{"formula": "IrH(PF3)3 adsorbed on Ir(111)", "xc": "rev-vdW-DF2", "shortest bond from adsorbate Ir to surface Ir [Å]": 2.62, "shortest bond from adsorbate P to surface Ir [Å]": 2.51, "shortest bond from adsorbate H to surface Ir [Å]": 1.71, "longest Ir-P bond length within the adsorbate [Å]": 2.35, "longest F-P bond length within the adsorbate [Å]": 1.64, "Ir-H bond length within the adsorbate [Å]": 1.95}